Computed values

- Ba5Bi2OSe (P4/mmm): DFT (PBEsol) E_f -1.55 eV/atom
- Hf4CuAg3Ge8 (I-42m): PET-OMat-S (machine-learned potential) E_f -0.29 eV/atom
- Sr2ZrNbO6 (Fm-3m, No. 225): hybrid DFT (HSE06) E_f -3.10 eV/atom
- NbMoB2 (Amm2): DFT (r2SCAN) E_f -0.69 eV/atom
- Ga8As3Sb5 (R3m, No. 160): DFT (PBEsol) E_f -0.16 eV/atom
- Ta3MoW2C3 (P3m1): WC (remark: doubtful: it includes the strain energy of another functional's geometry) E_f -0.41 eV/atom
- Lu4Te3S4 (C2/m, No. 12): hybrid DFT (HSE06) E_f -1.82 eV/atom
- BaCaY2O8 (Cm, No. 8): MACE-MPA-0 (machine-learned potential) E_f -2.51 eV/atom
- Sb2AgTe4 (P3m1, No. 156): OFR2 (remark: doubtful: it includes the strain energy of another functional's geometry) E_f 0.06 eV/atom
- Pt3Fe4 (R3, No. 146): DFT (r2SCAN) E_f -0.22 eV/atom
- Ti2Hf2O7 (C2/m, No. 12): MACE-MPA-0 (machine-learned potential) E_f -3.19 eV/atom
- Li2WF6 (P-31c, No. 163): DFT (r2SCAN) E_f -2.73 eV/atom